Formula; Symmetry; Functional; Remark; Total energy with respect to the Ia-3 structure [meV per atom]
lanthana; R-3c, rhombohedral; LDA; doubtful: it includes the strain energy of another functional's geometry; 50.18
indium(III) oxide; Pnma, orthorhombic; PBE; -; 226.9
monoclinic yttria; -; vdW-DF-cx; -; 7.27